We ran DFT-r2SCAN on Pd4AuAgSn4 (No. 6) and found that its mean Ag-site bond distance (CN = 11) is 2.974 angstrom.
We ran DFT-r2SCAN on Mg2AgAu3Zn10 (No. 8) and found that its mean Ag-site bond distance (CN = 11) is 2.767 angstrom.